At the r2SCAN meta-GGA level, ScY2P3 in I4/mmm shows a reflectance (λ = 450 nm) of 36 %, a reflectance (λ = 550 nm) of 38 %, a reflectance (λ = 633 nm) of 39 % and a reflectance (λ = 650 nm) of 39 %.
At the r2SCAN+rVV10 level, ScCsP2SeS6 in C2 shows a cesium 5p occupation number per atom of 6.0, a barycentre of the filled part of the Cs 5p band referenced to the valence band edge E_v of -7.26 eV, a scandium 3d occupation number per atom of 1.6, a phosphorus 3p occupation number per atom of 2.8, a selenium 4p occupation number per atom of 4.3 and a barycentre of the filled part of the Se 4p band referenced to the valence band edge E_v of -2.35 eV.
At the r2SCAN meta-GGA level, Zn8Ag6Sc in R-3 shows a bare intraband plasma frequency ħω_p of 4.87 eV, a smallest eigenvalue of the unscreened plasma frequency tensor of 4.45 eV, an energy of the lowest plasmon mode of 10.10 eV, a −ε_1/ε_2 at 633 nm of 0.86, an absorptance averaged over the solar spectrum in the opaque limit of 25 % and a VLT (10 nm film) of 20 %.
According to r2SCAN+rVV10, ScGdBa3S6 in R-3c has an enthalpy of formation of -2.47 eV/atom.
According to r2SCAN meta-GGA, Rb2Zn3ScF12 in R-3m has a Bader partial charge averaged over Rb sites of 0.94 e, a Bader partial charge averaged over Zn sites of 1.63 e, a Bader partial charge averaged over Sc sites of 2.25 e and a Bader partial charge averaged over F sites of -0.75 e.
At the r2SCAN+rVV10 level, Zn2CuRhCa4 in P-6m2 shows a rhodium 4d occupation number per atom of 9.0, a centroid of the occupied Rh 4d PDOS (E_F = 0) of -2.03 eV, a copper 3d occupation number per atom of 9.9, a centroid of the occupied Cu 3d PDOS (E_F = 0) of -3.22 eV, a zinc 3d occupation number per atom of 10 and a centroid of the occupied Zn 3d PDOS (E_F = 0) of -7.37 eV.
According to r2SCAN meta-GGA, InPtLa in P-62m has a C11 of 129 GPa, a C12 of 63.4 GPa, a C13 of 84.6 GPa, a C33 of 122 GPa and a C44 of 42.3 GPa.
According to r2SCAN meta-GGA, TaU3Na3N8 in R-3m has a Ta–N nearest-neighbor distance of 2.13 Å, a U–N nearest-neighbor distance of 2.23 Å and a Na–N nearest-neighbor distance of 2.64 Å.